Mo3AlGa2Sb3 (Fmm2) / r2SCAN / ρ: 8.816 g cm⁻³ / average nearest-neighbor distance ⟨dNN⟩: 2.770 Å / lattice parameter along the a axis: 4.891 Å / b-axis lattice constant: 14.68 Å / length of lattice vector c: 8.602 Å / mean nearest-neighbour (NN) distance of aluminum for a coordination number of 10: 2.843 Å
Mg2RuH6 (Fm-3m) / LDA / mean atomic volume: 7.7 Å3/atom
Pd4Cu2InSn (Cmmm) / HSE06 / B0: 148 GPa
Cs2ZnCl5 (P4/mmm) / optB88-vdW / mean atomic volume: 31.4 Å3/atom
LaAu2ZnSi2 (P-3m1) / SevenNet-0 (machine-learned potential) / C11: 137.1 GPa / C12: 119.2 GPa / C13: 83.23 GPa / C33: 116.4 GPa / C44: -3.70 GPa
dipotassium pentafluoroaluminate (P4/mmm) / HSE06+BSE / ground-state direct-exciton binding energy: 1.941 eV / n(589 nm) with excitonic effects: 1.415
RhNi2Ag3 (P4/mmm) / TM / mean atomic volume: 14.1 Å3/atom
weberite-type La3TaO7 (Cmcm), +1% uniaxial strain along [100], other dimensions held / PET-OMat-S (machine-learned potential) / strain energy: 1.101 meV per atom / σ (uniaxial, tension positive): 2.301 GPa